With DFT (PBE), we obtain for MnPt<sub>6</sub>Ni<sub>5</sub> (space group No. 123) (+1% (001) biaxial strain) a computed VBM–CBM gap of 0.0 eV.

With DFT (PBE), we obtain for Ti<sub>2</sub>NbW<sub>3</sub>Al<sub>10</sub> (space group No. 99) (+3% (110) biaxial strain) a computed VBM–CBM gap of 0.0 eV.

Calculations on PbAs2CSe5 (space group P3m1) with DFT-LDA (remark: doubtful: the gap is so narrow that the bands may be crossed or inverted) yield a computed VBM–CBM gap of 0.1 eV.

With HSE06@PBE, we obtain for Ge3Br2I4 (space group P-3m1) (+1% biaxial strain in the (0001) plane) a computed VBM–CBM gap of 1.9 eV.